compound, case, method, remark, result
Si adatom on the Ir/Si-terminated (010) surface of MnP-type IrSi, ideal cut, r²SCAN + transition-state theory with r²SCAN vibrations, "this method missed its lab check on pure metals' adatoms; the perfect crystal would probably distort at 0 K; this ideal face wouldn't be stable in equilibrium; the crystal distorts easily, so it may depend on the cell; may not be converged with the cell's size", "log10 of the surface mass-transport diffusivity δD in cm³/s at 100 °C (along [100], stoichiometric crystal) -31.8; log10 of the surface mass-transport diffusivity δD in cm³/s at 300 °C (along [100], stoichiometric crystal) -24.3; log10 of the surface mass-transport diffusivity δD in cm³/s at 400 °C (along [100], stoichiometric crystal) -22.3"
Ni adatom on Si-terminated fluorite NiSi2(311), "ideal cut, lowest-energy termination", RPBE + transition-state theory with r²SCAN vibrations, the same calculation in r2SCAN missed its lab check on pure metals' adatoms; its lowest form is Ni on Si's site plus Si adatom; which defect holds an off-stoichiometry is unsure; a lower path may exist; a lower form of the defect may exist; this ideal face wouldn't be stable in equilibrium, "log10 of the surface mass-transport diffusivity δD in cm³/s at 100 °C (across [0-11], stoichiometric crystal) -36.9; log10 of the surface mass-transport diffusivity δD in cm³/s at 300 °C (across [0-11], stoichiometric crystal) -27.4; log10 of the surface mass-transport diffusivity δD in cm³/s at 400 °C (across [0-11], stoichiometric crystal) -24.9"